As$_2$O$_3$ [#56] | DFT (PBEsol) | crystal density 4.213 g/cm^3 | mean nearest-neighbor separation 1.851 Å | length of lattice vector a 4.885 Å | c-axis lattice parameter 5.162 Å | ⟨d⟩ from the As site to its 3 NNs 1.853 Å; vs observed: As2O3 (phase not stated): density 3860 kg/m³, or 3.86 g/cm³ (293 K)
PbGeO2 [C2/m], at 3 GPa | DFT-LDA | calculated direct gap E$_g$,dir 1.353 eV
YbGePCl [R3m], +1.6% biaxial strain in the (0001) plane, other dimensions held | rev-vdW-DF2 | mean nearest-neighbor separation 2.628 Å | shortest bond length from Yb to its first coordination sphere 2.697 Å | distance from ytterbium to the furthest atom in its first coordination sphere 2.868 Å
WMoS$_4$ [#164] | rev-vdW-DF2 | atomic volume 18.1 Å³ per atom